DFT results

Formula & Symmetry & Case & Method & Result \\
\hline
CsSbF4 & C2 & (100) surface, 3.8 Å film & r2SCAN & theoretical smallest direct gap 5.069 eV \\
Bi2MgSrCs2 & P-4m2 & neutral cesium on the strontium site (Cs(Sr)), 24-atom simulation cell, with respect to the elemental phases & PET-OMat-S (machine-learned potential) & defect formation energy 2.39 eV \\